{"formula": "hydrolytic Si–Cl bond cleavage by aqueous acid (H3O⁺) in the Si(SiH3)3–Cl cluster model of halogen-etched Si", "case": "no further explicit waters, etchant at 1 mol/L, direct path with no adduct", "xc": "ωB97M-V/C-PCM//B3LYP-D4", "remark": "this method missed its lab check; with so few waters the separated reactants lie too high, so the etchant seems too reactive", "Gibbs free energy of the reactant complex relative to the separated reactants at 25 °C [kJ/mol]": 35.8, "Gibbs energy at 25 °C of the activated complex (forming Si···O, breaking Si···Cl, transfer of H) minus that of the isolated reactants [kJ/mol]": 170.3, "Gibbs free energy change from the separated reactants to the product complex at 25 °C [kJ/mol]": 43.5}
{"formula": "amorphous In-Zn oxide (In:Zn = 5:1)", "case": "In atom (bonded to 5 O; 2.69 Å from the defect) at interstitial H (charge -1; as a hydroxyl; nearest metals In at 2.6 Å, In at 2.6 Å, In at 2.7 Å, Zn at 2.9 Å and In at 2.9 Å)", "xc": "DFT-r2SCAN", "remark": "not checked against measurements; a learned potential made the glass; it may ionize in a larger cell; metals trap two of the electrons, and in HSE06 such forms are almost never as stable as charge +1; includes a lasting rearrangement of the glass; without the cell's charged background, about 0.2 eV higher per unit of positive charge; with the core hole its sign may differ", "initial-state In 1s binding energy relative to the average for indium in the defect-free film [eV]": 0.37, "ΔEB(In 1s, initial state) with respect to the same site in the defect-free cell [eV]": -0.12}
{"formula": "a-In–Ga–Zn–O with cation ratio In:Ga:Zn = 10:1:1", "case": "In atom (bonded to 6 O; 3.50 Å from the defect) at an O vacancy holding two H (charge +2; as one H on metal and a hydroxyl; the missing O was bonded to 2 Ga and 1 Zn; nearest metals Ga at 1.8 Å, Zn at 1.9 Å, Ga at 2.8 Å, Ga at 3.2 Å and In at 3.5 Å)", "xc": "DFT-r2SCAN", "remark": "not checked against measurements; a learned potential made the glass; without the cell's charged background, about 0.2 eV higher per unit of positive charge; with the core hole its sign may differ", "initial-state In 1s binding energy relative to the average for indium in the defect-free film [eV]": -0.12, "ΔEB(In 1s, initial state) with respect to the same site in the defect-free cell [eV]": 0.00}
{"formula": "diamond C(111):H surface (one H per top-layer C)", "case": "band of the C-H stretch of CH bonded to three C (the higher in wavenumber of 2 such; 3 modes per cell) at the reacting site after the step C-H* + Hf(NMe2)4 → C-Hf(NMe2)3* + HNMe2, 0.9 nm² cell", "xc": "DFT-PBEsol", "remark": "not checked against measurements; the product may have lower forms", "absolute IR intensity A per cell (E-field perpendicular to the surface) [km/mol]": 28}
{"formula": "a-In–Ga–Zn–O with cation ratio In:Ga:Zn = 1:4:1", "case": "O atom (neighbours Zn at 1.89 Å (which has 4 O), In at 2.01 Å (5 O), In at 2.12 Å (6 O)), defect-free, quenched sample 5", "xc": "r2SCAN ΔSCF", "remark": "not checked against measurements; a learned potential made the glass", "O 1s chemical shift in binding energy, referenced to the average of all O sites in the defect-free film [eV]": -0.51}
{"formula": "amorphous In-Zn oxide (In:Zn = 1:2)", "case": "Zn atom (bonded to 5 O; to 4 O without the defect; 3.67 Å from the defect) at an O vacancy holding one H (charge -1; as H on metal; the missing O was bonded to 4 Zn; nearest metals Zn at 1.7 Å, Zn at 1.8 Å, Zn at 2.3 Å, Zn at 3.2 Å and Zn at 3.4 Å)", "xc": "LAK on r2SCAN geometries", "remark": "such values missed their lab check; a learned potential made the glass; it may ionize in a larger cell; metals trap two of the electrons, and in HSE06 such forms are almost never as stable as charge +1; includes a lasting rearrangement of the glass", "electric quadrupole interaction constant C_Q(⁶⁷Zn) [MHz]": -20.9}
{"formula": "hydroxylated hexagonal La2O3(0001) surface at a coverage of 10.0 OH nm⁻²", "case": "O atom (in CHO2; bonded to C; accepting an H bond from O) of reacted HCOOH (split into CHO2 (on La) and H (on O)), coverage 0.83 per nm²", "xc": "PBEsol ΔSCF on r2SCAN+rVV10 geometries", "remark": "its lab check passed, but had no case like this; one of several forms of this termination; the surface is metastable, as it has a lower form; the substrate's O line converged slowly; other products may be lower; a little less sure, as it converged slowly", "ΔEB(O 1s) relative to the substrate line [eV]": 2.92}
{"formula": "AlN", "case": "Sc_Al–H_i, charge 0, spin 1/2, about Cs symmetry, nucleus: N with 3 Al at 1.87 to 1.88 Å, 1 Sc at 2.11 Å and 1 H at 2.15 Å, 2.15 Å from the atom with the most spin", "xc": "PBEsol on HSE06 geometries", "remark": "this charge is never the stable one", "¹⁴N isotropic hyperfine coupling constant [MHz]": 8.04, "axial part b of the ¹⁴N hyperfine interaction (A∥ = a_iso + 2b) [MHz]": 3.59, "¹⁴N nuclear quadrupole coupling constant [MHz]": -0.69, "spin-up minus spin-down electron count in the atom's Voronoi cell [electrons]": 0.068}